{"compound": "Zr4Co4Bi3Sb", "space_group": "P-43m, #215", "method": "r²SCAN", "remark": "doubtful: it includes the strain energy of another functional's geometry", "ΔH_mix relative to ZrCoBi (F-43m) and ZrCoSb (F-43m) [meV/atom]": 2.457}
{"compound": "Zr4Co4BiSb3", "space_group": "P-43m, #215", "method": "GGA-PBE", "remark": "doubtful: it includes the strain energy of another functional's geometry", "ΔH_mix relative to ZrCoBi (F-43m) and ZrCoSb (F-43m) [meV/atom]": 2.898}